Computed values

| formula | symmetry | system | functional | remark | EA [eV] | observed |
|---|---|---|---|---|---|---|
| (NH4)2VOF4 | Pna21 | (100) surface, ending in half a plane of H over NH2 (out of NH2V), O, 2 F (out of HF2), H (out of HF2), V (out of NH2V), H, H, half a plane of H and H, from the bulk band edges | r2SCAN+U+rVV10 | - | 2.9 | - |
| AuRbO(110) slab | I4/mmm | outermost layer Rb₂AuO₂, subsurface 2 Au, from the bulk band edges | hybrid DFT (HSE06) | - | 1.4 | - |
| ZnMgO₂(101̄4) slab | R3̄m | outermost layer ZnMgO2, subsurface ZnMgO2, from the bulk band edges | hybrid DFT (HSE06) | - | 1.6 | - |
| Nb₂BaO₆(001) slab | Pmma | outermost layer 2 O, subsurface Nb₂O₂, from the bulk band edges | DFT (r2SCAN) | - | 4.4 | - |
| Ga₂Ca₃As₄(100) slab | Pnnm | outermost layer half a plane of Ca, subsurface Ga, from the bulk band edges | hybrid DFT (HSE06) | - | 2.9 | - |
| weberite-type Ca₂Sb₂O₇(110) slab | - | outermost layer half a plane of O, subsurface O and 2 O, from the bulk band edges | DFT (r2SCAN) | - | 4.5 | - |
| CuBiCaSe₃(101̄) slab | P2₁/m | outermost layer Ca, subsurface Se, from the bulk band edges | hybrid DFT (HSE06) | - | 2.4 | - |
| La₂OSeF₂(0001) slab | R3̄m | outermost layer F, subsurface F and La, from the bulk band edges | DFT (r2SCAN) | - | 2.0 | - |
| Ag5(PO4)Te | P4/nmm | (100) surface, ending in 2 Ag over O, from the bulk band edges | hybrid DFT (HSE06) | - | 3.9 | - |
| LiBH₄·H₂O(010) slab | P2₁/c | outermost layer 2 H, subsurface O, from the bulk band edges | r2SCAN+rVV10 | - | 0.6 | - |
| CdMgTe₂(100) slab | P4̄m2 | outermost layer CdTe, subsurface MgTe, from the bulk band edges | r2SCAN+rVV10 | - | 3.9 | - |
| VTaO₅(101) slab | Pnma | outermost layer O, subsurface 2 O and V, from the bulk band edges | DFT (r2SCAN) | - | 7.0 | - |
| Cu₂Te₂O₅Cl₂(001) slab | P4̄ | outermost layer Cu₂O₂, subsurface 2 Cl, from the bulk band edges | DFT (r2SCAN) | - | 5.6 | - |
| Ho₂SrS₄(100) slab | Pnma | outermost layer Sr, subsurface S, from the bulk band edges | DFT (r2SCAN) | 4f levels left out | 2.7 | - |
| NiBiO₃(110) slab | P2₁/m | outermost layer O, subsurface O and 2 Ni, from the bulk band edges | hybrid DFT (HSE06) | - | 5.9 | - |
| YNaGeO₄(110) slab | Pnma | outermost layer 2 O, subsurface GeO₂, from the bulk band edges | hybrid DFT (HSE06) | - | 2.1 | - |
| RhAsO4 | I41md | (101) surface, ending in O over RhO2, from the bulk band edges | DFT (r2SCAN) | - | 6.5 | - |
| UCuCsSe₃(001) slab | Cmcm | outermost layer half a plane of CsCuSe, subsurface Se, from the bulk band edges | r2SCAN+rVV10 | - | 3.7 | - |
| Ba₃OS₂(101̄1) slab | P3̄m1 | outermost layer half a plane of Ba, subsurface S, Ba and O, from the bulk band edges | hybrid DFT (HSE06) | - | 1.2 | - |
| TiAl₂Ca₃O₈(001) slab | P2₁ | outermost layer Ca₂O₂, subsurface 2 O, from the bulk band edges | hybrid DFT (HSE06) | - | 0.6 | - |
| IrBaSbO₆(101̄0) slab | P312 | outermost layer half a plane of BaO₂, subsurface Sb, from the bulk band edges | hybrid DFT (HSE06) | - | 3.9 | - |
| WYN₃(111̄) slab | C2/c | outermost layer W, subsurface YN, from the bulk band edges | hybrid DFT (HSE06) | - | 0.5 | - |
| CaY2S4 | Pnma | (001) surface, ending in S over Y, from the bulk band edges | hybrid DFT (HSE06) | - | 3.9 | - |
| Mg3P2 | Ia-3 | (110) surface, ending in Mg3P over 2 P, from the bulk band edges | hybrid DFT (HSE06) | - | 3.2 | - |
| NbFeO₄(001) slab | C2/m | outermost layer O, subsurface O and FeO, from the bulk band edges | hybrid DFT (HSE06) | - | 4.0 | - |
| NdP₅(110) slab | P2₁/m | outermost layer half a plane of P, subsurface P and P, from the bulk band edges | DFT (r2SCAN) | 4f levels left out | 4.8 | - |
| Al₂Ba₂S₅(110) slab | C2/c | outermost layer BaAl, subsurface 2 S, from the bulk band edges | r2SCAN+rVV10 | - | 1.1 | - |
| Ag2CdGeTe4 | I-4 | (112) surface, ending in Te over Ag2CdGe, from the bulk band edges | r2SCAN+rVV10 | - | 5.5 | - |
| C12H12Br2N2Zn | P-1 | (01-1) surface, ending in H (out of CH3) over CH (out of ZnCH2), half a plane of C, N, 2 H (out of 3 H) and CH, from the bulk band edges | hybrid DFT (HSE06) | - | 2.1 | - |
| ε-MoO₃(001) slab | - | outermost layer O, subsurface Mo, from the bulk band edges | hybrid DFT (HSE06) | - | 6.3 | MoO3 (Pnma): electron affinity 6.4 eV |
| Al2(CN2)3 | R-3c | (01-12) surface, ending in N over C, from the bulk band edges | hybrid DFT (HSE06) | - | 3.4 | - |
| CdZnTe2 | P-4m2 | (001) surface, ending in half a plane of Cd over Te, from the bulk band edges | hybrid DFT (HSE06) | - | 3.5 | - |